With harmonic transition-state theory on rev-vdW-DF2, we obtain for the reaction Rh(acac)(cod)* → Rh(CH3C(O)CHC(CH2)O)(cod)* + H* on Rh(111) precovered with 5.7 CO per nm² (1.57 nm² cell, acac: acetylacetonate, cod: 1,5-cyclooctadiene) (remark: this method missed its lab check on clean surfaces' barriers; any barrier to entering the layer is left out; may be too fast, as any rise to the separated fragments isn't counted) a log10 of the reaction probability per collision from the gas (300 °C, if the layer doesn't block it) of 0.0.
With DFT-PBEsol, we obtain for a lone Co adatom on the Bi-alloyed Ta(110) surface, with Bi in 25% of top-layer sites (remark: not checked against measurements; the adatom is metastable, as it's lower once it enters or rearranges the surface; it may sink or react before it hops; probably depends on the cell's size; functionals disagree on its spin; the added element's arrangement is assumed) a hopping diffusion barrier in the easiest direction of 1.184 eV and a barrier for exchange with a surface atom of 0.172 eV.
Calculations on the first intermediate in the aqueous cleavage of the Si-Si bond of SiH2-SiH2 in the ring SiH2(SiH2)4 (a cluster model of amorphous silicon) by OH⁻ (3 further explicit waters, etchant at 1 mol/L, associative path; at this point: adduct) with ωB97M-V/SMD//B3LYP-D4 yield a Si-Si Wiberg bond order (bond to the leaving group) of 0.95, an intrinsic atomic orbital charge on the central Si of 0.44 e, an intrinsic atomic orbital charge on the leaving Si of 0.17 e and a Si-O Wiberg bond order (new bond) of 0.37.
With G0W0@r2SCAN + r2SCAN relaxation energies, we obtain for the Cl interstitial (Cl_{i}) in ferroelectric lithium tantalate (remark: a lower state may be missing; the guest may have taken a host atom's site; the host's gap is unsure; not converged with the cell's size; not checked against measurements) a transition level above valence band (+3/+1) of 1.87 eV.
With ωB97M-V/SMD//B3LYP-D4, we obtain for the transition state in the aqueous oxidation of the Ge-H bond of GeH(SiH3)2-H (a cluster model of SiGe) by H2SO5 (3 further explicit waters, etchant at 1 mol/L, its parts already together, one-step oxidation; at this point: Ge-O forms, H-O forms, Ge-H breaks, O-O breaks and H transfer) (remark: probably too high, as this functional overestimates saddles with a long O-O bond) a Ge-H Wiberg bond order (bond to the leaving group) of 0.69, an intrinsic atomic orbital charge on the central Ge of 0.09 e, an intrinsic atomic orbital charge on the leaving H of 0.01 e and a Ge-O Wiberg bond order (forming bond) of 0.11.
Calculations on S at the Σ3 (111)[1-10] symmetric tilt grain boundary in bcc W (1.44 solute atoms/nm²) with DFT-r2SCAN (remark: this method missed its lab check) yield a segregation energy from its most stable site in bulk W (negative if bound) (most stable site) of -3.17 eV.
With DFT-r2SCAN, we obtain for an In atom (bonded to 6 O; 3.75 Å from the defect) at an O vacancy with one H 2.2 Å away (charge -1; as H on metal; the missing O was bonded to 2 Ga and 1 Zn; the metals nearest to the vacant site are Ga at 1.6 Å, Ga at 1.6 Å, Zn at 2.1 Å, Ga at 3.2 Å and Zn at 3.4 Å) in amorphous InGaZnO4 (cooled at 3 K/ps) (remark: not checked against measurements; a learned potential made the glass; metals trap two of the electrons, and in HSE06 such forms are almost never as stable as charge +1; without the cell's charged background, about 0.2 eV higher per unit of positive charge; with the core hole its sign may differ) an initial-state In 1s binding-energy shift (relative to its element's mean in the defect-free film) of -0.29 eV and an initial-state In 1s binding-energy shift (relative to the same atom without the defect) of -0.04 eV.
With harmonic transition-state theory on optB88-vdW//rev-vdW-DF2, we obtain for RuCl4* → RuCl3* + Cl* on Ru/Si-terminated CsCl-type RuSi(110) with 12.3 H/nm² preadsorbed (cell cross-section 0.97 nm^2) (remark: the same calculation in rev-vdW-DF2 missed its lab check on clean surfaces' barriers; the saddle has no imaginary mode on a rigid slab; the layer rearranges into a higher form than its reference, and a lower one may exist; may be too fast, as any rise to the separated fragments isn't counted) a log10 of the reaction probability per collision from the gas (300 °C, if the layer doesn't block it) of 0.0.
With PBE0-D3(BJ) on r2SCAN+rVV10 geometries, we obtain for the reaction Hf-N + H2 → Hf-H + H-N of one molecule with one Hf-N bond in non-crystalline Hf2Si2O5N2 (single typical site, bond length 2.22 Å, target Hf coordination: 3 O and 4 N, leaving N coordination: 4 Hf, angles to the bond at N: 94°, 112°, 113°) (remark: barely checked against measurements; a learned potential made the glass; other bonds change too; probably about 0.2 eV too low, to judge by coupled cluster on molecules; the search is unsure in glasses with a metal; the attacked bond doesn't fully break) an activation barrier (from the molecule's lowest state beside the bond) of 1.76 eV.
With rev-vdW-DF2, we obtain for the reaction CoCp(CO)2* → Co(cyclo[CCHCHCHCH])(CO)2* + H* on Co/Si-terminated CoSi(100) precovered with 20.5 Co per nm² (1.56 nm² cell) (remark: this method missed its lab check on clean surfaces' barriers) an energy of the transition state relative to the gas-phase reactant of -2.79 eV.
With LAK on r2SCAN geometries, we obtain for an O atom (bonded to 1 Ga and 3 Zn; 3.67 Å from the defect) at interstitial H (charge -1; as a hydroxyl; nearest metals Ga at 2.5 Å, Zn at 2.5 Å, Ga at 2.5 Å, Ga at 2.7 Å and Ga at 2.8 Å) in amorphous Ga-Zn oxide (Ga:Zn = 2:1) (remark: such values missed their lab check; a learned potential made the glass; metals trap two of the electrons) a quadrupole coupling C_Q of ¹⁷O of 2.31 MHz.
Calculations on an O atom (neighbours Ga at 1.82 Å (which has 4 O), Ga at 1.97 Å (6 O), Ga at 1.98 Å (5 O)) in amorphous Ga2O3 (defect-free, quenched sample 5, 1 eV broadening, energy scale calibrated to ZnO's measured peak) with r2SCAN with half a core hole (remark: not checked against measurements; a learned potential made the glass) yield a peak cross-section of the O K-edge absorption (1st of 3 peaks) of 1.08 Mb, a peak cross-section of the O K-edge absorption (2nd of 3 peaks) of 0.91 Mb and a peak cross-section of the O K-edge absorption (3rd of 3 peaks) of 1.03 Mb.
Calculations on scission of surface-bound HCOOH into surface-bound HCO and OH on Ir(211) predosed with F to 12.8 atoms/nm² (cell cross-section 1.09 nm^2) with RPBE//rev-vdW-DF2 (remark: the layer rearranges into a higher form than its reference, and a lower one may exist; the barrier may be too high, as the path starts above the reactants' lowest state) yield a reverse activation barrier from the separately adsorbed products of 0.79 eV.
With RPBE on r2SCAN geometries, we obtain for Os diffusion via vacancies in cubic Ni3Si (trinickel silicide) [Pm-3m, cubic] (replacing nickel, with a nickel-site vacancy as its partner) (remark: not checked against measurements) a solute-vacancy binding energy (positive if they attract) of 0.19 eV.
With DFT-PBEsol, we obtain for substitutional W–V_Ni pair diffusion along the Σ3 (111)[1-10] symmetric tilt grain boundary in CsCl-type NiAl (remark: not checked against measurements) a segregation energy from the same defect in bulk NiAl (negative if bound) of -0.57 eV.
Calculations on an O atom (bonded to 3 Ga; 2.90 Å from the defect) at an O vacancy holding two H (charge +2; as one H on metal and a hydroxyl; the missing O was bonded to 3 Ga; nearest metals Ga at 2.0 Å, Ga at 2.1 Å, Ga at 2.3 Å, Ga at 2.8 Å and Ga at 3.1 Å) in amorphous In-Ga oxide (In:Ga = 1:2) with DFT-r2SCAN (remark: such values missed their lab check; a learned potential made the glass) yield a quadrupole coupling C_Q of ¹⁷O of 4.26 MHz and a field-gradient asymmetry η of 0.43.
Calculations on an O atom (bonded to 4 Zn; 2.47 Å from the defect) at an O vacancy holding one H (charge -1; as H on metal; the missing O was bonded to 2 In and 1 Zn; nearest metals Zn at 1.9 Å, In at 2.1 Å, In at 2.2 Å, Zn at 2.6 Å and Zn at 2.9 Å) in amorphous In-Zn mixed oxide with a molar In-to-Zn ratio of 1:3 with LAK on r2SCAN geometries (remark: such values missed their lab check; a learned potential made the glass; it may ionize in a larger cell; metals trap two of the electrons, and in HSE06 such forms are almost never as stable as charge +1; the sign means little, as η is near 1) yield a quadrupole coupling C_Q of ¹⁷O of 2.42 MHz.
Calculations on the recoil ejection of O from the surface of (100)-oriented TiN with 11.2 × 10¹⁴ oxygen atoms/cm² added to its bare surface (one trajectory with 10.04 eV imparted along the outward normal to the topmost atom, O, held to the surface by 2 O-Ti bonds, 0.71 nm² surface cell at 0 K) with r2SCAN molecular dynamics yield a force pulling the O back (at 5.01 fs) of 4.75 eV/Å, a force pulling the O back (at 10.73 fs) of 5.72 eV/Å, a force pulling the O back (at 16.65 fs) of 3.28 eV/Å, a force pulling the O back (at 25.47 fs) of 2.23 eV/Å, a force pulling the O back (at 36.48 fs) of 1.40 eV/Å and a force pulling the O back (at 49.93 fs) of 0.67 eV/Å.
Calculations on an O atom (bonded to 3 Ga; 3.94 Å from the defect) at interstitial H (charge -1; as H on metal; nearest metals Ga at 1.6 Å, Ga at 2.9 Å, In at 3.4 Å, In at 3.4 Å and Ga at 3.5 Å) in amorphous In-Ga oxide (In:Ga = 1:5) with HSE06 on r2SCAN geometries (remark: such values missed their lab check; a learned potential made the glass; usually not the lowest form at this charge) yield a quadrupole coupling C_Q of ¹⁷O of 5.73 MHz.
Calculations on the gas-phase formation of Sn(NH2)3Cl and HCl from Sn(NH2)2Cl2 and NH3 by protonolysis with collision-limit rate theory on CCSD(T)//ωB97X-D3(BJ) (remark: the same calculation in ωB97M-V missed its lab check on rates; no saddle was found, and the real rate may be far lower) yield a log10 of an upper bound on the rate constant in cm³ molecule⁻¹ s⁻¹ (100 °C, high-pressure limit) of -20.5, a log10 of an upper bound on the rate constant in cm³ molecule⁻¹ s⁻¹ (200 °C, high-pressure limit) of -18.1, a log10 of an upper bound on the rate constant in cm³ molecule⁻¹ s⁻¹ (300 °C, high-pressure limit) of -16.6 and a log10 of an upper bound on the rate constant in cm³ molecule⁻¹ s⁻¹ (400 °C, high-pressure limit) of -15.4.
With DFT-r2SCAN, we obtain for zinc blende ZnO with Se on 2.08% of the anion sites (stress-free, Zn48O47Se cell) (remark: not checked against measurements) an energy relative to the wurtzite phase of 16.1 meV per formula unit.
With DFT-r2SCAN, we obtain for Mg substituting for Al at the (211) twin boundary in θ-CuAl2 (solute swapped for an Al atom 1.3 Å from the plane of the boundary, one per 0.74 nm² of boundary area) (remark: not checked against measurements) a segregation energy from a substitutional site in bulk CuAl2 (negative if bound) of -0.11 eV.
Calculations on a shorted capacitor of polar (Pca21) Hf0.5Zr0.5O2 (001) between N-ended TiN(111) electrodes (8 cation planes thick, ordered alloy, rock-salt TiN strained to fit the film, abrupt single-domain model, polarization counted from cubic fluorite, with 1/2 H added for each outermost cation at its top interface, polarized away from the top interface, at the interface that the polarization points away from) with r2SCAN+rVV10 (remark: not checked against measurements; an electrode reconstructed; the film reconstructed here) yield an areal density of contacts from the film's Zr to the electrode's Ti of 5.0 per nm², a shortest length of contacts from the film's Zr to the electrode's Ti of 3.10 Å, a mean length of contacts from the film's Zr to the electrode's Ti of 3.56 Å, an areal density of contacts from the film's Hf to the electrode's Ti of 6.3 per nm², a shortest length of contacts from the film's Hf to the electrode's Ti of 3.11 Å and a mean length of contacts from the film's Hf to the electrode's Ti of 3.73 Å.
With PBEsol at r2SCAN's lattice, we obtain for the F–C complex (F_{O}–C_{Al}) in α-aluminum oxide [R-3c, rhombohedral] (charge +3, C1 symmetry, local vibrational mode: the 3rd highest of 3, mostly of atoms other than the defect's C and F) (remark: its lab check passed, but had no case like this) a harmonic wavenumber of 1033 cm-1.
With HSE06 ΔSCF on r2SCAN+rVV10 geometries, we obtain for an F atom (bonded to B, and to Hf of the surface; one of 2 alike) of intact adsorbed BF3 on clean m-HfO2(-111) (adsorbate coverage of 0.76 per nm²) (remark: its lab check passed, but had no case like this) a core-level F 1s binding energy (from the vacuum level of the adsorbate-free surface, calibrated to one measured line) of 691.35 eV.
Calculations on Ga diffusion via vacancies in cubic PtAl2 (platinum dialuminide) [Fm-3m, cubic] (replacing aluminum, with an aluminum-site vacancy as its partner) with PBEsol on r2SCAN geometries (remark: the same calculation in r2SCAN missed its lab check) yield an activation energy of diffusion at a fixed vacancy concentration of 0.90 eV.
Calculations on the reaction Mo(N(CH3)2)4* → Mo(N(CH3)2)3* + N(CH3)2* on Si-terminated tetragonal MoSi2(112) precovered with 4.8 H per nm² (cell cross-section 1.65 nm^2) with r2SCAN+rVV10//rev-vdW-DF2 (remark: the same calculation in rev-vdW-DF2 missed its lab check on clean surfaces' barriers; the saddle has no imaginary mode on a rigid slab; the surface itself rearranges; any barrier to entering the layer is left out) yield an energy of the transition state relative to the gas-phase reactant of -2.93 eV.
With PBE0-D3(BJ)/SMD//B3LYP-D4, we obtain for the attack of HF on SiF3-OGa(OH)2(H2O) (a cluster representing gallium silicate) that breaks the Si–O bond in water (3 extra explicit H2O, [etchant] = 1 M, associative pathway) (remark: this method missed its lab check; in ωB97M-V/SMD it lies below a neighboring minimum, so is no barrier from that side; includes the metal's uptake of water; the metal may hold too few waters; forms with a further bridge, which can be much lower, were left out) a Gibbs energy of the fourth transition state relative to the separated reactants (H transfer, 25 °C) of -21.1 kJ/mol.
With optB88-vdW//rev-vdW-DF2, we obtain for the formation of Al(CH3)2* and Cl* from Al(CH3)2Cl* on the Al/Ir-terminated IrAl(110) slab with Al preadsorbed at an areal density of 3.9 nm⁻² (cell cross-section 1.02 nm^2) (remark: the same calculation in rev-vdW-DF2 missed its lab check on clean surfaces' barriers; it may split as it lands) an activation barrier from the adsorbed reactant of 0.38 eV.
Calculations on N migration at Ti(0001) (toward the bulk) (1.9 N/nm², most stable surface site → most stable subsurface site within the top 2.15 Å) with BEEF-vdW on rescaled rev-vdW-DF2 geometries (remark: the same calculation in rev-vdW-DF2 missed its lab check; magnetic, but relaxed without spin) yield an overall barrier (without zero-point energy) of 0.66 eV.
With DFT-r2SCAN, we obtain for a Si-on-N substitution (Si_{N}) in tetragonal TiTaN2 (titanium tantalum nitride) [I4_1/amd, tetragonal] (alloy with an ordered atomic arrangement) (remark: not checked against measurements) a solution energy (against bulk Si and N2) of 6.04 eV.
With optB86b-vdW on r2SCAN geometries, we obtain for Zn diffusion via vacancies in cubic HfC (hafnium monocarbide) [Fm-3m, cubic] (replacing carbon, with a carbon-site vacancy as its partner) (remark: not checked against measurements) a solute-vacancy binding energy (positive if they attract) of 0.11 eV.